Calculated properties

Crystal & Symmetry & Functional & Compression modulus [GPa] \\
\hline
AgIn$_{3}$As$_{2}$Te$_{2}$ & P-4m2 & PBEsol & 51 \\
V$_{3}$W$_{2}$ & C2/m & r2SCAN & 241 \\
GeSb & R3m & rVV10 & 32 \\
Ag2CdSiS4 & Pmn21 & PET-OMAD-S (machine-learned potential) & 63 \\
ZnIn$_{2}$GeO$_{6}$ & R3 & MACE-MPA-0+D3(BJ) (machine-learned potential) & 141 \\
Al$_{6}$NPAs$_{4}$ & Pm & MACE-MPA-0 (machine-learned potential) & 84 \\
BiI2 & C2/m & PET-OMAD-S+D3(BJ) (machine-learned potential) & 22 \\
TaRu3 & Pm-3m & HISS & 329 \\
PdGe & P6$_{3}$/mmc & r2SCAN & 136 \\
CaY$_{2}$GaO & P4/mmm & MACE-MPA-0 (machine-learned potential) & 74 \\
CsGeBiI$_{6}$ & P-31c & PBEsol & 9 \\
TiV$_{4}$W & F-43m & PET-OMat-S (machine-learned potential) & 180 \\